DFT results

Within r2SCAN+rVV10, a single Zn atom adsorbed on clean InP(110) (remark: the adatom is metastable, as it's lower once it enters or rearranges the surface) is found to have a nearest P neighbor distance at the minimum-energy binding site of 2.43 angstrom, a height above the topmost atom of the clean surface at the most stable adsorption site of 0.72 angstrom, a Bader charge at the most stable site of 0.26 e and an abs(m_s) of the adatom from Hirshfeld partitioning, lowest-energy adsorption site of 0.00 μ_B.